Calculated properties

## Pb3Cd3(BO3)4 (P63/m, no. 176)
r²SCAN results
m_e* (∥ ab): 1.6 m₀
electron effective mass along c: 0.88 m₀

## Ca2AgO3 (C2/m, no. 12)
r²SCAN results
effective electron mass in the b direction: 0.15 m₀
electron effective mass m_e* at 16° from a: 5.8 m₀
conduction-band effective mass at 16° from the normal to the (001) plane: 31 m₀

## C21H21OP (R3, no. 146)
r2SCAN+rVV10 results
m_e* (∥ ab): 3.2 m₀
electron effective mass along c: 1.1 m₀

## NaGa3O2F6 (P-3m1, no. 164)
r²SCAN results
m_e* (∥ ab): 0.45 m₀
electron effective mass along c: 0.70 m₀

## KBi (P21/c, no. 14)
r2SCAN+rVV10 results
effective electron mass in the b direction: 0.60 m₀
electron effective mass perpendicular to the bc plane: 0.61 m₀
electron effective mass along c: 0.85 m₀

## Y2WO3(SeO3)3 (P-1, no. 2)
r²SCAN results
effective electron mass along a direction 12° from [010]: 4.5 m₀
electron effective mass m_e* at 16° from a: 8.9 m₀

## Ag3PS3 (C2/c, no. 15)
r²SCAN results
electron effective mass m_e* at 15° from a: 0.50 m₀
conduction-band effective mass at 15° from the normal to the (001) plane: 0.85 m₀
effective electron mass in the b direction: 2.2 m₀

## PbGa2Br8 (C2/m, no. 12)
r2SCAN+rVV10 results
electron mass in a direction 3° away from the perpendicular to the b–c plane: 0.51 m₀
effective electron mass in the b direction: 0.78 m₀
electron m* at 3° relative to the c axis: 2.3 m₀

## U(PO4)F2 (Pmmn, no. 59)
r2SCAN+rVV10 results
effective electron mass in the b direction: 14 m₀
m_e*[100]: 34 m₀

## Cr(Se2O5)(HSeO3) (Pnma, no. 62)
r2SCAN+U results
m_e*[100]: 2.6 m₀
effective electron mass in the b direction: 2.8 m₀
electron effective mass along c: 4.9 m₀

## Cu2FeInSe4 (I-42m, no. 121)
r²SCAN results
m_e* (∥ ab): 1.3 m₀
electron effective mass along c: 5.2 m₀

## AcNpTiO6 (P312, no. 149)
r²SCAN results
m_e* (∥ ab): 4.3 m₀
electron effective mass along c: 14 m₀